Calculated properties

Within r²SCAN+rVV10, tellurium-doped 2H-WS2 (P63/mmc) at a doping concentration of 2.3×10²¹ cm⁻³ (6.25% of S sites) (bulk layered crystal, periodic array of neutral dopants, at the undoped r2SCAN+rVV10 lattice, site symmetry 3m) (remark: not checked against measurements) is found to have an interatomic distance from Te averaged over its first nearest neighbors (1NN) of 2.693 Å, a Te displacement from the substitutional site of 0.30 Å and an average bond length of the replaced host atom before doping of 2.409 Å.